First-principles data

We ran GFN1-xTB (tight binding) on Ga3P2As (I-4m2) (-2% (001) biaxial strain) (remark: without LO-TO splitting) and found that its maximum zone-center phonon frequency (no LO-TO splitting) is 339 cm^-1. We ran HSEsol on Co3GaAl2 (P4/mmm) and found that its bulk modulus is 219 GPa. When CsNa2BiBr6 (R3) (+2.4% biaxial (0001) strain at constant perpendicular cell length) is calculated with r²SCAN (remark: without LO-TO splitting), the maximum zone-center phonon frequency (no LO-TO splitting) is 161 cm^-1. When half-Heusler LuNiSb (at a pressure of 12 GPa) is calculated with HSE06, the theoretical energy gap is 0.40 eV.